Simulation summary

hexagonal Pb3Zr5Te (P63/mcm), r2SCAN-optimized geometry by r2SCAN + Boltzmann transport with a constant relaxation time (remark: this method missed its lab check on Hall coefficients for a constant mean free path) => ordinary Hall coefficient R_0 at 295 K in a weak field parallel to a (negative for electron-like carriers) 28.9 ×10⁻¹⁰ m³/C, low-field ordinary R_H (295 K, H ∥ c) -20.2 ×10⁻¹⁰ m³/C, orientationally averaged weak-field ordinary Hall coefficient at 295 K 12.6 ×10⁻¹⁰ m³/C
L12 Rh3Ti, r2SCAN-optimized geometry by PBEsol + Boltzmann transport with a constant mean free path (remark: the same calculation in r2SCAN missed its lab check) => ordinary Hall effect (OHE) coefficient at 295 K (weak field, negative for electrons) 1.25 ×10⁻¹⁰ m³/C
V2P (Pnma), r2SCAN structure, axes b < a < c by PBEsol + Boltzmann transport with a constant mean free path (remark: the same calculation in r2SCAN missed its lab check) => ordinary Hall coefficient R_0 at 295 K in a weak field parallel to a (negative for electron-like carriers) -1.19 ×10⁻¹⁰ m³/C, 295 K ordinary Hall coeff. (low field, B along b, − for electrons, + for holes) -0.757 ×10⁻¹⁰ m³/C, low-field ordinary R_H (295 K, H ∥ c) -0.445 ×10⁻¹⁰ m³/C, orientationally averaged weak-field ordinary Hall coefficient at 295 K -0.799 ×10⁻¹⁰ m³/C
CsCl-type RuSc by PBEsol + Boltzmann transport with electron-phonon scattering (remark: the same calculation in r2SCAN missed its lab check on Hall coefficients for a constant mean free path) => ordinary Hall effect (OHE) coefficient at 295 K (weak field, negative for electrons) 0.860 ×10⁻¹⁰ m³/C, phonon-limited μ_H(295 K) 11 cm2/V·s
Mg (I4/mmm), r2SCAN structure by HSE06 + Boltzmann transport with a constant relaxation time (remark: the same calculation in r2SCAN missed its lab check on Hall coefficients for a constant mean free path; in the main functional it relaxed into a higher symmetry; the lattice has imaginary phonons at 295 K in one or more functionals) => ordinary Hall coefficient R_0 at 295 K in a weak field parallel to a (negative for electron-like carriers) -0.584 ×10⁻¹⁰ m³/C, low-field ordinary R_H (295 K, H ∥ c) -0.585 ×10⁻¹⁰ m³/C, orientationally averaged weak-field ordinary Hall coefficient at 295 K -0.584 ×10⁻¹⁰ m³/C
orthorhombic ScNiAl2 (Cmcm), after r2SCAN structural relaxation, unit cell with a < c < b by r2SCAN + Boltzmann transport with a constant relaxation time (remark: this method missed its lab check on Hall coefficients for a constant mean free path; a component's sign depends on the scattering that is assumed; so anisotropic that a polycrystal's value can lie far from the mean) => ordinary Hall coefficient R_0 at 295 K in a weak field parallel to a (negative for electron-like carriers) -0.098 ×10⁻¹⁰ m³/C, 295 K ordinary Hall coeff. (low field, B along b, − for electrons, + for holes) 1.77 ×10⁻¹⁰ m³/C, low-field ordinary R_H (295 K, H ∥ c) 2.46 ×10⁻¹⁰ m³/C, orientationally averaged weak-field ordinary Hall coefficient at 295 K 1.38 ×10⁻¹⁰ m³/C
KHg2-type Al2Sr, after r2SCAN structural relaxation, unit cell with a < c < b by r2SCAN + Boltzmann transport with a constant relaxation time (remark: this method missed its lab check on Hall coefficients for a constant mean free path; a component's sign depends on the scattering that is assumed; so anisotropic that a polycrystal's value can lie far from the mean) => ordinary Hall coefficient R_0 at 295 K in a weak field parallel to a (negative for electron-like carriers) 6.71 ×10⁻¹⁰ m³/C, 295 K ordinary Hall coeff. (low field, B along b, − for electrons, + for holes) 21.9 ×10⁻¹⁰ m³/C, low-field ordinary R_H (295 K, H ∥ c) 9.16 ×10⁻¹⁰ m³/C, orientationally averaged weak-field ordinary Hall coefficient at 295 K 12.6 ×10⁻¹⁰ m³/C
hexagonal VSi2, r2SCAN-optimized geometry by LAK + Boltzmann transport with a constant mean free path (remark: the same calculation in r2SCAN missed its lab check) => ordinary Hall coefficient R_0 at 295 K in a weak field parallel to a (negative for electron-like carriers) -1.18 ×10⁻¹⁰ m³/C, low-field ordinary R_H (295 K, H ∥ c) 2.27 ×10⁻¹⁰ m³/C, orientationally averaged weak-field ordinary Hall coefficient at 295 K -0.028 ×10⁻¹⁰ m³/C
triclinic HgK (P-1), r2SCAN-relaxed structure, a < b < c by LAK + Boltzmann transport with a constant mean free path (remark: the same calculation in r2SCAN missed its lab check; a component's sign depends on the scattering that is assumed; so anisotropic that a polycrystal's value can lie far from the mean) => orientationally averaged weak-field ordinary Hall coefficient at 295 K -2.67 ×10⁻¹⁰ m³/C
cubic Y2C3 (I-43d), r2SCAN-optimized geometry by r2SCAN+SOC + Boltzmann transport with a constant mean free path (remark: the same calculation in r2SCAN missed its lab check) => ordinary Hall effect (OHE) coefficient at 295 K (weak field, negative for electrons) 12.5 ×10⁻¹⁰ m³/C
MnP-type SnPd, geometry optimized at the r²SCAN level, axis convention b < a < c by r2SCAN + Boltzmann transport with a constant relaxation time (remark: this method missed its lab check on Hall coefficients for a constant mean free path; a component's sign depends on the scattering that is assumed) => ordinary Hall coefficient R_0 at 295 K in a weak field parallel to a (negative for electron-like carriers) -0.042 ×10⁻¹⁰ m³/C, 295 K ordinary Hall coeff. (low field, B along b, − for electrons, + for holes) -3.67 ×10⁻¹⁰ m³/C, low-field ordinary R_H (295 K, H ∥ c) 0.069 ×10⁻¹⁰ m³/C, orientationally averaged weak-field ordinary Hall coefficient at 295 K -1.21 ×10⁻¹⁰ m³/C
ZrIrSi (Pnma), r2SCAN structure, axes b < a < c by r2SCAN + Boltzmann transport with a constant relaxation time (remark: this method missed its lab check on Hall coefficients for a constant mean free path; the mean Hall coefficient's sign depends on the scattering that is assumed) => ordinary Hall coefficient R_0 at 295 K in a weak field parallel to a (negative for electron-like carriers) -0.591 ×10⁻¹⁰ m³/C, 295 K ordinary Hall coeff. (low field, B along b, − for electrons, + for holes) 1.63 ×10⁻¹⁰ m³/C, low-field ordinary R_H (295 K, H ∥ c) -1.98 ×10⁻¹⁰ m³/C, orientationally averaged weak-field ordinary Hall coefficient at 295 K -0.315 ×10⁻¹⁰ m³/C